[r²SCAN on HSE06 geometries] alpha-Al2O3 (R-3c), carbon-for-aluminum substitution paired with an aluminum-site vacancy, charge +1, spin 3/2, about C1 symmetry, nucleus: C with 3 O at 1.28 to 1.29 Å, part of the defect, 6.51 Å from the atom with the most spin (remark: a state with opposed spins is lower; the ground state is unsure): site spin magnetisation (Voronoi-cell integration) = -0.001 electrons
[B3LYP-D4/C-PCM with 12 explicit outer waters] aqueous [MoOF(OH)2(H2O)2], octahedral, doublet: average Mo–F bond length = 1.987 Å, average Mo–O(oxo) bond length = 1.685 Å, ⟨r(Mo–OOH)⟩ = 1.958 Å, ⟨r(Mo–OH2)⟩ = 2.271 Å, nHB donated to outer-shell waters = 6, number of hydrogen bonds accepted from outer-sphere water molecules = 4
[RPBE//PBE0-D3(BJ)] gas-phase reaction Al(CH3O)Cl2 → AlCl2 + CH3O (remark: not checked against measurements): enthalpy of reaction at 298 K = 402.4 kJ/mol
[LDA on r²SCAN+rVV10 geometries] free-standing (101) slab of tetragonal (P42/nmc) HfO2 with 6 cation layers, indexed on a 3.6 × 3.6 × 5.2 Å cell, bare, doped with 2 N for O and 1 O vacancy per 45 Å² cell, dopants in the middle layers (remark: not checked against measurements; the doped film is only metastable): energy of solution of nitrogen from NH3, releasing H2O = 2.949 eV per N, vacuum-level step change abs(ΔE_vac(doped) − ΔE_vac(undoped)) = 0.30 eV
[r²SCAN+rVV10//rev-vdW-DF2] reaction Ru(cymene)(chd)* → Ru(cyclo[C(C(CH3)2)CHCHC(CH3)CHCH])(chd)* + H* on Ru(0001) precovered with 0.6 cymene per nm², 1.59 nm² cell, chd: 1,3-cyclohexadiene, cymene: p-cymene (remark: the same calculation in rev-vdW-DF2 missed its lab check on clean surfaces' barriers; any barrier to entering the layer is left out): saddle-point energy with respect to the gaseous reactant = -1.69 eV
[DD-r²SCAN] InP, lithium-for-indium substitution, net spin 1 μB at charge -1 and 0 μB at charge -2 (remark: such values missed their lab check): vertical PL energy, conduction band electron captured by the defect at q = -1 = 0.91 eV, E_abs for hole photoemission to the valence band from q = -1 (vertical) = 0.57 eV
[r²SCAN] m-Hf0.5Zr0.5O2 (space group P21/c) with substitutional Gd at 6.25% and Ge at 3.12% of cation sites plus charge-compensating vacancies at 1.56% of O sites, stress-free, one quasi-random Zr15Hf14Gd2GeO63 cell (remark: not checked against measurements): smallest pseudocubic lattice constant = 5.170 Å, intermediate-length cell edge in the pseudocubic setting = 5.216 Å, longest cell edge in the pseudocubic setting = 5.334 Å
[r²SCAN+rVV10] tetragonal (P42/nmc) HfO2 with Ca on 6.25% of the cation sites and compensating vacancies on 3.12% of the O sites, clamped to the polar phase's (001) plane at -2% biaxial strain, in its own lowest orientation, one quasi-random Hf30Ca2O62 cell (remark: the tetragonal cell is distorted, and is tetragonal only on average): average Born effective charge of Ca = 2.54 e, average Born effective charge of Hf = 5.19 e, average Born effective charge of O = -2.59 e
[HSE06 ΔSCF on r²SCAN geometries] beta-Si3N4 (P63/m), Si on N's site next to interstitial O, charge -3, on the N site with 3 Si at 1.73 to 1.74 Å, atom: Si with 4 Si at 2.22 to 2.48 Å, 1 O at 2.70 Å and 3 N at 2.78 to 2.88 Å, part of the defect (remark: such values missed their lab check; the frozen core may make Si's shifts 10 to 20% too large): Si 2p core-level shift relative to the perfect crystal = -6.57 eV
[HSE] Si, iron interstitial defect paired with a hydrogen interstitial defect, charge +1, spin 1, about Cs symmetry, nucleus: Si with 4 Si at 2.36 to 2.37 Å, 3.04 Å from the atom with the most spin (remark: the isotropic part lacks core polarization): A_iso(²⁹Si) = -10.4 MHz, b(²⁹Si) (A∥ = a + 2b) = -1.07 MHz
[RPBE//rev-vdW-DF2] NH overlayer on the Si-terminated (011) face of PtSi (b < a < c axis setting), 1.58 nm² cell (remark: not checked against measurements; the surface itself rearranges): average formation energy per adsorbate at a coverage of 0.6 nm⁻², relative to gas-phase NH3 and H2 = 0.57 eV, average formation energy per adsorbate at a coverage of 7.6 nm⁻², relative to gas-phase NH3 and H2 = 0.60 eV
[harmonic transition-state theory on optB88-vdW//rev-vdW-DF2] SiH3F* dissociation to SiH3* + F* over the hexagonal MoSi2(10-11) surface with Si termination (remark: the same calculation in rev-vdW-DF2 missed its lab check on barriers): log10(k1/s⁻¹), forward step, T = 200 °C = 2.7, log10(k1/s⁻¹), forward step, T = 300 °C = 4.2, log10(k1/s⁻¹), forward step, T = 400 °C = 5.3, log10 of the reverse reaction rate per site in s⁻¹ at unit coverages and 300 °C = 0.6, log10 of the probability of reaction per surface impingement from the gas at 300 °C = -8.1
[scalar-relativistic PBE0] free pair of neutral titanium and cobalt atoms, lowest electronic state found, relative to the separate atoms (remark: not checked against measurements): energy relative to the separated atoms at R = 0.5 Å = 1063.9 eV, energy relative to the separated atoms at R = 0.6 Å = 535.4 eV, energy relative to the separated atoms at R = 0.7 Å = 283.7 eV, energy relative to the separated atoms at R = 0.8 Å = 158.6 eV, energy relative to the separated atoms at R = 0.9 Å = 91.55 eV, energy relative to the separated atoms at R = 1 Å = 52.69 eV
[rev-vdW-DF2] adsorbed MoO(H2O)(NH) on β-phase Mo2N(001) with a mixed Mo–N termination: net QTAIM charge on the adsorbate = -0.77 e, ΔΦ (after minus before adsorption) at one adsorbate per 1.08 nm² = -0.53 eV, top harmonic vibrational frequency of the adsorbed species = 3694 1/cm
[LAK on r²SCAN geometries] a-InGaZnO4 (cooling rate 3 K/ps), Zn atom (bonded to 5 O; 2.30 Å from the defect) at interstitial H (charge -1; as a hydroxyl; nearest metals Zn at 2.3 Å, Ga at 2.3 Å, In at 2.5 Å, Ga at 2.8 Å and In at 2.8 Å) (remark: such values missed their lab check; a learned potential made the glass; it may ionize in a larger cell; metals trap two of the electrons, and in HSE06 such forms are almost never as stable as charge +1): ⁶⁷Zn NMR quadrupolar coupling parameter C_Q = -26.4 MHz
[transition-state theory on rev-vdW-DF2//r²SCAN+rVV10] pristine W(110), reaction Mo(C6H6)2 → C12H11Mo* + H* (by C-H scission) at a full inhibitor layer of acetylacetone (enol) (bound by Hacac → C5H7O2* + ½ H2; 2.7 per nm²), 1.48 nm² cell, gas at 10 Pa (remark: not checked against measurements; a structure isn't fully relaxed; assumes that the H is carried off; from a constrained structure, not a true saddle; the top may be a constrained point on the way into the layer; with estimated vibrations): log10(r_net / s⁻¹) per site at 150 °C, competing reactions neglected = -32.3, log10(r_net / s⁻¹) per site at 250 °C, competing reactions neglected = -26.4, log10(r_net / s⁻¹) per site at 350 °C, competing reactions neglected = -22.4
[r²SCAN] Ni interstitial in a-CaMgSi2O6, charge +1, mean over cells (remark: a learned potential made the glass): QTAIM charge of Ni at the start of migration = 0.72 e, net spin moment at the initial site of the migration path = 1 μB, distance between Ni and the closest neighboring atom in the initial configuration for migration = 2.00 Å, host strain energy at the start of the migration path = 1.25 eV
[ωB97M-V//PBE0-D3(BJ)] the gas-phase reaction AlH2(N(CH3)2) → AlH3 + CH3NCH2 (remark: this method missed its lab check): enthalpy of reaction at 298 K = 191.4 kJ/mol
[LAK on r²SCAN geometries] amorphous 2:1:1 indium-gallium-zinc oxide, O atom (bonded to 1 In, 1 Ga and 1 Zn; 2.56 Å from the defect) at interstitial H (charge -1; as H on metal; nearest metals Zn at 1.7 Å, Zn at 1.7 Å, In at 2.5 Å, Ga at 3.0 Å and Zn at 3.2 Å) (remark: such values missed their lab check; a learned potential made the glass; usually not the lowest form at this charge): ¹⁷O quadrupole coupling constant (C_Q) = 5.00 MHz
[ωB97X-D3(BJ)] gaseous SiF3(OiPr), name: trifluoro(isopropoxy)silane: vibrational zero-point energy = 2.980 eV
[PBEsol ΔSCF on r²SCAN+rVV10 geometries] hydroxylated α-cristobalite SiO2(101) (single silanols, 4.9 OH/nm²), O atom (in C2H6AlO3; bonded to O and C; accepting an H bond from O) of the adsorbed product of the step O-AlMe2* + O3 → O-AlMe(CH2-OOOH)* (earlier: AlMe3 monomer binds at O-H and loses Me as CH4), coverage 0.61 per nm² (remark: not checked against measurements; the product may have lower forms): O 1s binding energy shift relative to O bonded to O in gas-phase O3 = -2.54 eV
[PBE0-D3(BJ)] gas-phase reaction Al(NMe2)2(OH) → Al(NMe2)2 + OH (remark: not checked against measurements): BDE at 298 K = 515.4 kJ/mol, ΔS(298 K, 1 bar) for the reaction = 151 J/(mol K)
[LAK ΔSCF on r²SCAN geometries] amorphous 1:1:4 indium-gallium-zinc oxide, Ga atom (with a share of the trapped electrons; neighbours O at 1.98, 2.04, 2.06 and 2.09 Å; nearest metal Zn at 2.57 Å; 1.59 Å from the defect) at an O vacancy (charge 0; the missing O was bonded to 1 In, 1 Ga and 2 Zn; nearest metals Ga at 1.6 Å, Zn at 1.7 Å, In at 2.4 Å, Zn at 2.6 Å and Zn at 3.3 Å) (remark: not checked against measurements; a learned potential made the glass): ΔEB(Ga 2p) with respect to the pristine-film Ga average = -0.24 eV
[ωB97M-V//ωB97X-D3(BJ)] gas-phase dissociative ionization e⁻ + InMe2(OSiH3) → InMe(OSiH3)⁺ + CH3 + 2 e⁻ (remark: not checked against measurements): reaction threshold energy from thermochemistry at 0 K = 9.41 eV
[scalar-relativistic ωB97M-V] free pair of neutral antimony and lutetium atoms, lowest electronic state found, relative to the separate atoms (remark: not checked against measurements): energy relative to the separated atoms at R = 0.9 Å = 434.0 eV, energy relative to the separated atoms at R = 1 Å = 276.5 eV, energy relative to the separated atoms at R = 1.1 Å = 181.3 eV, energy relative to the separated atoms at R = 1.2 Å = 120.6 eV, energy relative to the separated atoms at R = 1.3 Å = 80.43 eV, energy relative to the separated atoms at R = 1.4 Å = 53.36 eV
[r²SCAN on r²SCAN+rVV10 geometries] bare Mo(110) surface, N atom (bonded to N, and to 3 Mo of the surface; one of 2 alike) of intact adsorbed N2, coverage 0.89 per nm²: Q_Bader of N (ground state) = -0.74 e, Bader charge of N with the core hole (hole charge included) = -0.87 e, gain in QTAIM electron population of the adsorbate due to the core hole (exaggerates the charge transfer) = 0.94
[DFT-LDA] anti-aligned bilayer SnSe2 under interlayer sliding (initial stacking AbC AcB, final stacking AbC BaC), at -2% biaxial strain, sites lettered from the bottom, anions in capitals (remark: not checked against measurements; the LDA lacks long-range dispersion): interlayer binding energy = 13.03 meV/Å²
[r²SCAN] amorphous In-Ga-O with In:Ga = 1:2, O atom (bonded to 3 Ga; 2.33 Å from the defect) at an O vacancy holding two H (charge +2; as one H on metal and a hydroxyl; the missing O was bonded to 4 Ga; nearest metals Ga at 1.8 Å, Ga at 2.0 Å, Ga at 2.2 Å, Ga at 2.2 Å and Ga at 3.3 Å) (remark: not checked against measurements; a learned potential made the glass; without the cell's charged background, about 0.2 eV higher per unit of positive charge; with the core hole its sign may differ): initial-state contribution to the O 1s binding energy shift from the average over O atoms in the defect-free film = 0.54 eV, O 1s binding energy shift in the initial-state approximation, relative to the same atom without the defect = 0.50 eV
[PBE0-D3(BJ)//ωB97X-D3(BJ)] the gas-phase dissociative ionization e⁻ + nPrOH → nPr + OH⁺ + 2 e⁻, parent molecule: 1-propanol: reaction threshold energy from thermochemistry at 0 K = 16.80 eV
[ωB97M-V//ωB97X-D3(BJ)] dissociation of Ru(CO)3(N2)⁺ into Ru(CO)2(N2)⁺ and CO in the gas phase (remark: not checked against measurements; unsure, as CCSD(T) disagrees): ΔE_diss(0 K) = 1.56 eV
[CCSD(T)//ωB97X-D3(BJ)] gaseous [LiH]2, name: lithium hydride dimer (remark: not checked against measurements; the ion is at best metastable): EA_ad (rearranged anion structure) = 0.02 eV, vertical photodetachment energy of the anion in its rearranged form = 1.02 eV
[r²SCAN] an O vacancy in amorphous In-Ga-Zn oxide (In:Ga:Zn = 4:2:3), 168-atom sample no. 3, Fermi level at the conduction band minimum, against ½O2 (remark: a learned potential made the glass; not checked against measurements; corrected for the glass's own relaxation): formation energy of the most favorable site in the +2 charge state = 1.52 eV